{"compound": "ZrSiP2", "space_group": "P1, triclinic", "system": "As_P defect (next to 1 Si), 1 in every 14 substituted", "method": "BEEF-vdW", "remark": "doubtful: it includes the strain energy of another functional's geometry", "substitution energy [eV]": 0.50}
{"compound": "Ge2SeTe", "space_group": "Pmc21, orthorhombic", "method": "rev-vdW-DF2", "lowest zone-center optical phonon frequency (negative if imaginary) [1/cm]": 18.90}
{"compound": "Y2Pd5Si2", "space_group": "P4/mmm", "system": "As substituting for Si, 1 in 8", "method": "DFT (r2SCAN)", "substitution energy [eV]": 0.13}
{"compound": "Zn3Cu2Au4", "space_group": "C2/m, monoclinic", "method": "DFT (PBEsol)", "D(E) averaged from about 0.4 eV below to about 0.4 eV above E_F [states/eV per atom]": 0.270, "polycrystalline shear modulus in the Voigt-Reuss-Hill approximation [GPa]": 30.11, "modulus of elasticity (Hill average) [GPa]": 84.63, "ν (Hill average)": 0.406, "longitudinal sound velocity v_l (polycrystalline) [km/s]": 3.684, "polycrystalline transverse sound velocity [km/s]": 1.469}